1. BiSb (bismuth antimonide) (space group No. 160), (11-20) slab, 6.6 Å film: hybrid DFT (HSE06) (remark: doubtful: the step to a band edge, which was taken from another method's bands, may not hold here) electron affinity 4.21 eV